Computed values

Calculations on yavapaiite (ferric potassium sulfate) with r²SCAN+U yield a largest local moment of 4.04 Bohr magnetons, a magnetization of 0.00 T and an E(lowest non-FM order) − E(FM) of -5 meV per magnetic atom.

With DFT (r2SCAN), we obtain for TlTa(BO3)2 (R-3c) a calculated direct band gap of 3.54 eV.